{"formula": "adlayer of MoCp on Mo/Si-terminated tetragonal MoSi2(110)", "case": "1.61 nm² surface supercell", "xc": "r²SCAN+rVV10//rev-vdW-DF2", "remark": "not checked against measurements; at best metastable in rev-vdW-DF2; a forced packing, past saturation; lies above a mixture of thinner and denser layers in rev-vdW-DF2", "average formation energy per adsorbate at a coverage of 5.0 nm⁻², relative to bulk Mo and gas-phase CH4 and H2 [eV]": 6.42}
{"formula": "N on O's site in amorphous In-Ga oxide (In:Ga = 3:1)", "case": "at an O site originally bonded to Ga at 1.82 Å, In at 2.23 Å, In at 2.24 Å", "xc": "DD-PBE0", "remark": "a learned potential made the glass; not checked against measurements, and a related check on crystals missed; one site in one model", "(+1/−1) transition level below the conduction band [eV]": 0.79, "(+1/−1) transition level above the valence band [eV]": 2.21}
{"formula": "aqueous half-reaction [MoO2F2(OH)]⁻ + H2O + e⁻ ⇌ [MoOF2(OH)3]²⁻", "xc": "ωB97M-V/C-PCM//B3LYP-D4 with no outer waters and a literature proton hydration energy", "remark": "the same calculation in ωB97M-V/SMD missed its lab check", "standard reduction potential vs. SHE [V]": -0.60}
{"formula": "amorphous SiO2 with 4.1 OH per nm²", "case": "reaction [C4H10O2Si]H* + Hf(NMe2)4 → [C4H10O2Si]Hf(NMe2)3* + HNMe2 (Hf(NMe2)4 = tetrakis(dimethylamido)hafnium) at a full inhibitor layer of butyltrihydroxysilane (bound by Si(nBu)(OH)3 + H* → SiC4H11O2* + H2O; 2.8 per nm²), 1.45 nm² cell", "xc": "rev-vdW-DF2//r²SCAN+rVV10", "remark": "not checked against measurements; one patch of a glass that a learned potential made; the slab has a lower form", "reaction energy with the products still adsorbed, referenced to the separated reactants [eV]": -1.70, "net reaction energy with reactants and products at infinite separation [eV]": -1.14}